r2SCAN meta-GGA run on Co2ZrP2 (I4/mmm) finished: V/N = 12.7 Å3/atom
r2SCAN+rVV10 run on In11Te16 (P-4m2) finished: V/N = 33.6 Å3/atom
r2SCAN meta-GGA run on Ru2Ca2GeSi (P4mm) finished: V/N = 20.3 Å3/atom
r2SCAN meta-GGA run on In2Ag9Sr3 (Immm) finished: V/N = 23.4 Å3/atom